Calculated properties

| Formula | Symmetry | System | Method | Remark | Result |
|---|---|---|---|---|---|
| polar Pca2₁ phase of ZrO2 with 12.5 cat.% Ga and F on 6.25% of anion sites | - | fully relaxed, single Zr28Ga4O60F4 SQS | DFT-LDA | - | mean static k value at fixed strain 30.0; ε11^S (static, a = long axis) 20.6; clamped static relative permittivity along b 26.1; clamped static relative permittivity along the polar axis c 43.3 |
| GaSb | No. 216 | interstitial Cu at the antiphase boundary on (110), charge q = +1, vs. its ground-state bulk site | HSE06 on r2SCAN geometries (VASP) | not checked against measurements | site energy at 2.2 Å from the fault center with 3 Ga and 3 Sb neighbors -0.071 eV |
| amorphous TiO2 with 4.1 OH per nm² | - | reaction O-H* + Ti(NMe2)4 → O-Ti(NMe2)3* + HNMe2 (Ti(NMe2)4 = tetrakis(dimethylamido)titanium) at a full inhibitor layer of aniline (bound by aniline + OH* → C6H6N* + H2O; 2.7 per nm²), 1.46 nm² cell, gas at 10 Pa | transition-state theory on optB88-vdW//r2SCAN+rVV10 | not checked against measurements; a surface atom is drawn up, over an unknown barrier; one patch of a glass that a learned potential made; the top may be a constrained point on the way into the layer; with estimated vibrations | log10 of the reverse rate constant in s⁻¹ at 250 °C 4.5 |
| aqueous cleavage of the Si-C bond of Si(OH)3-C≡CH (a cluster model of a low-k film, as made or after a plasma) by HF | - | microsolvated by 3 extra waters, 1 mol/L etchant, associative route | LC-ωPBE-D3(BJ)/SMD//B3LYP-D4 | this method missed its lab check; the change with temperature is unreliable | decadic logarithm of the Eyring–Polanyi rate per bond in s⁻¹ at 80 °C with etchant at 1 mol dm⁻³ -2.4 |
| a-InGaZnO (In:Ga:Zn = 1:3:2) | - | O atom (bonded to 1 In, 1 Ga and 1 Zn; 3.01 Å from the defect) at an O vacancy (charge 0; the missing O was bonded to 2 Ga and 1 Zn; nearest metals Ga at 1.6 Å, Ga at 1.7 Å, Zn at 1.8 Å, Ga at 3.7 Å and Zn at 3.9 Å) | r2SCAN meta-GGA | not checked against measurements; a learned potential made the glass; with the core hole its sign may differ | initial-state oxygen 1s core-electron binding energy minus its mean value in the film without defects -0.24 eV; initial-state oxygen 1s core-electron binding energy minus that of the same atom without the defect -0.01 eV |
| monoclinic As2Se3 | No. 14 | Ge_Se, Wyckoff position 4e, coordinated by 2 As at 2.43 Å on average | r2SCAN+rVV10 with HSE06 band edges | - | charge-state transition level (2+/0) referenced to the VBM 0.50 eV; charge-state transition level (2+/0) under the CBM 1.49 eV; charge-state transition level (0/−) referenced to the VBM 1.14 eV; charge-state transition level (0/−) under the CBM 0.86 eV; charge-state transition level (−/2−) referenced to the VBM 1.40 eV; charge-state transition level (−/2−) under the CBM 0.60 eV |
| CHf | No. 225 | vacancy-mediated migration of Cu, C-site species + V_C pair, chemical-potential range cut off by elemental precipitation or spontaneous vacancies, stability against other compounds not imposed | r2SCAN meta-GGA | this method missed its lab check; diffusion in real samples may be far faster | Ea for diffusion, equilibrium cv, Hf-rich 3.37 eV; Ea for diffusion, equilibrium cv, C-rich 4.82 eV |
| NiSi2 | Fm-3m | off-center H on Si's site | RPBE + defect scattering theory | not checked against measurements; the real crystal may never be dilute in its defects | residual resistivity per atomic percent in the dilute limit 9.74 μΩ cm per at.% |
| amorphous indium gallium oxide with an atomic In:Ga ratio of 3:1 | - | O atom (bonded to 4 In at 2.14 to 2.30 Å), pristine, quenched model 2 | r2SCAN with semicore states | such values missed their lab check; a learned potential made the glass | ¹⁷O NMR quadrupolar coupling parameter C_Q 2.38 MHz |
| HfZrO4 | Pc | Ti on Hf's site, polar orthorhombic phase, Hf and Zr in alternate (001) planes, charge -2, spin 1, about C1 symmetry, nucleus: Zr with 7 O at 2.05 to 2.34 Å, 3.38 Å from the atom with the most spin | PBEsol on HSE06 geometries | - | spin density integrated over the atom's Voronoi cell 0.047 electrons |
| the gas-phase reaction InCl2(NEtMe) → InCl2 + NEtMe | - | - | CCSD(T)//PBE0-D3(BJ) | not checked against measurements | bond dissociation enthalpy at 298 K 240.5 kJ/mol |
| free pair of neutral helium and gold atoms | - | lowest unrestricted SCF solution located | scalar-relativistic r2SCAN | - | expectation value of S² at a separation of 0.8 Å 0.75; expectation value of S² at a separation of 0.9 Å 0.75; expectation value of S² at a separation of 1 Å 0.75; expectation value of S² at a separation of 1.1 Å 0.75; expectation value of S² at a separation of 1.2 Å 0.76; expectation value of S² at a separation of 1.3 Å 0.76 |